Calculated properties

Crystal & Space group & System & Method & Remark & Result \\
\hline
a-InGaZnO (In:Ga:Zn = 3:2:1) & - & O atom (of a hydroxyl; neighbours Ga at 1.90 Å (which has 5 O), Zn at 1.95 Å (4 O), In at 2.65 Å (6 O); H at 1.002 Å; 1.0 Å from the defect) at interstitial H (charge -1; as a hydroxyl; nearest metals Ga at 2.4 Å, Ga at 2.5 Å, Zn at 2.5 Å, In at 2.7 Å and In at 2.7 Å) & LAK ΔSCF on r2SCAN geometries & a learned potential made the glass; it may ionize in a larger cell; metals trap two of the electrons, and in HSE06 such forms are almost never as stable as charge +1; without the cell's charged background, about 0.2 eV higher per unit of positive charge & O 1s core-level binding energy shift relative to the O average in the defect-free film 0.49 eV \\
reaction SiH3CH3* → SiH2CH3* + H* on Si-terminated CoSi2(111) precovered with 2.7 Me-amd per nm² & - & 1.49 nm² cell, Me-amd: N,N'-dimethylacetamidinate & r2SCAN+rVV10//rev-vdW-DF2 & the same calculation in rev-vdW-DF2 missed its lab check on clean surfaces' barriers; the layer has a lower arrangement that the search missed; counts from the reactant's rearranged layer; the top may be too high, as its layer is in a higher form than the reactant's & E$_{TS}$ relative to the gas-phase reactant 0.14 eV \\
single tantalum adatom on suspended monolayer SnS$_{2}$ (1T polytype) without defects & - & - & r2SCAN+rVV10 & this method missed its lab check; a lower state that displaces an atom of the sheet isn't counted & −ΔE$_{ads}$ at the most stable site, relative to the free atom 7.06 eV; energy relative to bulk Ta at its deepest site 1.25 eV \\
Ir & Fm-3m & solute Ru on the (111) surface, unreconstructed, with the B step (close-packed, with a triangular microfacet), on the vicinal (332) surface with terraces 12.5 Å wide, one Ru per 8.1 Å of step, with Ru in place of a top-layer Ir atom in the terrace's middle & DFT (PBEsol) & - & local magnetic moment on Ru 0.0 μ_B \\
Si(CH$_{3}$)$_{2}$(CHCH$_{2}$) adsorbed on Al/Cu-terminated θ-CuAl$_{2}$(101) & - & - & rev-vdW-DF2 & - & Bader charge on the adsorbate (net) -1.48 e; work function change upon adsorption at one adsorbate per 1.41 nm² -0.30 eV; highest harmonic vibrational frequency of the adsorbate 3020 cm^-1 \\
SiO$_{2}$(101) (α-cristobalite, 4.9 single silanols/nm²) & - & band of the antisymmetric Mo-Cl stretch of Cl bonded to Mo (one mode per cell) at the reacting site before the step O-MoCl4* + BEt3 → O-MoEtCl3* + BEt2Cl (earlier: MoCl5 binds at O-H and loses Cl as HCl), 1.6 nm² cell & DFT (PBEsol) & - & avg. bond length (stretching bonds) 2.236 Å \\
the reaction Al(CH3)2Cl* → Al(CH3)2* + Cl* on Al/Ni-terminated NiAl(110) precovered with 2.4 acac per nm² & - & 1.64 nm² cell, acac: acetylacetonate & rev-vdW-DF2 & the saddle has no imaginary mode on a rigid slab & breaking Al-Cl bond distance at the TS 2.65 Å; net atomic Bader charges summed over the adsorbate in the transition state -0.18 e; ZPE correction to the forward barrier -0.01 eV \\
single Mn adatom at a densely packed step edge of V(110) & - & - & DFT (PBEsol) & the same calculation in r2SCAN+rVV10 missed its lab check on metal adatoms; functionals disagree on its spin & step-foot adsorption energy, E$_{ads}$ = E(slab+atom) − E(slab) − E(atom) -4.447 eV \\
a-InGaZnO (In:Ga:Zn = 4:1:1) & - & O atom (of those within 4 Å) whose 1s level changes most at an O vacancy (charge +2) & r2SCAN with a full core hole & such values missed their lab check; a learned potential made the glass; some sites include a lasting rearrangement of the glass & 1σ(E$_{centroid}$) for O K-edge XAS over 31 sites 0.27 eV; spectral centroid E$_{c}$ of the O K-edge absorption over 528–548 eV at 1 eV broadening, calibrated using the measured ZnO peak and averaged over the 5 sites with 2 In + 1 Ga coordination 538.37 eV; E$_{centroid}$ (O K-edge XAS, 528–548 eV, 1 eV broadening, calibrated to expt. ZnO peak, avg. of the 4 sites bonded to 2 In + 1 Ga + 1 Zn) 538.38 eV; mean O K-edge centroid energy for O bonded to 3 In (5 sites, 528–548 eV window, 1 eV broadening, calibrated against the experimental ZnO peak) 538.17 eV; mean O K-edge centroid energy for O bonded to 4 In (6 sites, 528–548 eV window, 1 eV broadening, calibrated against the experimental ZnO peak) 538.08 eV; E$_{centroid}$ (O K-edge XAS, 528–548 eV, 1 eV broadening, calibrated to expt. ZnO peak, avg. of the 4 sites bonded to 1 In + 1 Ga + 1 Zn) 538.63 eV \\
[CrBr(H$_{2}$O)$_{5}$]²⁺(aq) & - & octahedral, quartet & ωB97M-V/SMD//B3LYP-D4 with no outer waters & - & Cr charge in Knizia's intrinsic atomic orbital scheme 1.50 e; IAO charge q(Br) of the ligand atom -0.54 e; mean IAO partial charge on the H₂O ligands 0.21 e; IAO charge on the most positive H 0.454 e; electron spin population at the chromium centre 2.96 \\
single Mg adatom, θ-TaN(0001) with full NH coverage in place of the next N & - & - & rev-vdW-DF2 & an idealized termination & d$_{min}$(adatom–N) at the saddle point of the lowest-energy hopping path 2.09 Å; transition-state height above the clean surface's topmost atom, for the lowest-barrier hop 0.50 Å; q$_{Bader}$ at the saddle point of the easiest hop 1.00 e; magnitude of the adatom's Hirshfeld spin moment at the transition state of the lowest-barrier hop 0.61 μ_B \\
HfN & #225 & Sb diffusion by exchange with a vacancy, on N's site, paired with a vacancy of N & optB86b-vdW on r2SCAN geometries & not checked against measurements; activation energies built on it missed their lab check & migration barrier in all three dimensions 3.25 eV; highest transition-state energy among the impurity hops, referenced to the ground-state impurity–vacancy complex 3.10 eV \\